PBE predicts that AlIn3PAs3 (Pm, No. 6) (at 6 gigapascals) has a CBM effective mass of 0.06 m_0.
rVV10 gives GeSc4Te7 (P-3m1, No. 164) a CBM effective mass of 0.69 m_0.
PBEsol predicts that Pb2SnZr3O9 (P-3m1, No. 164) has a CBM effective mass of 0.29 m_0.
mBJ gives YScGaN3 (P3m1, No. 156) a CBM effective mass of 0.46 m_0.
LDA gives Sc5AlN6 (R32, No. 155) a CBM effective mass of 0.43 m_0.
PBE+D3(BJ) predicts that ordered Hg0.5Zn0.5S (P6_3mc, No. 186) has a CBM effective mass of 0.08 m_0.
rev-vdW-DF2 gives PbZnSSe (P3m1, No. 156) a CBM effective mass of 0.31 m_0.
PBEsol gives Na3BaLuSe4 (P-43m, No. 215) a CBM effective mass of 0.30 m_0.
PBEsol gives Cs2LiInCl6 (P4/mmm, No. 123) ((001) plane strained biaxially by -0.8%) (remark: doubtful: the differences between the cells may be largely numerical noise or rounding) a CBM effective mass of 0.60 m_0.
RPBE predicts that SnZnO2 (P4mm, No. 99) has a CBM effective mass of 0.45 m_0.
PBE predicts that Zn2HfSnO6 (R3, No. 146) has a CBM effective mass of 0.30 m_0.
GLLB-SC predicts that InP (R-3m, No. 166) (at 12 gigapascals) has a CBM effective mass of 0.24 m_0. In the lab, InP (cubic, F-43m) at ambient pressure shows an electron mass of 0.08 m_e.
PBEsol predicts that ZrSiO4 (F-43m) has a CBM effective mass of 0.67 m_0.
revPBE gives TaNbV2O10 (Pm, No. 6) (+2% strain applied along the [010] axis) a CBM effective mass of 2.41 m_0.
PW91 gives SrAl2B2O7 (R32) a CBM effective mass of 0.54 m_0.
SCAN predicts that YSc3InN5 (Imm2, No. 44) has a CBM effective mass of 0.34 m_0.